We ran GGA-PBEsol on Mg2IrZnO6 in R3, rhombohedral and found that its volume per atom is 10.5 A^3/atom.
We ran PET-OMAD-S (machine-learned potential) on ZrIrSi in P-62m and found that its volume per atom is 15.7 A^3/atom.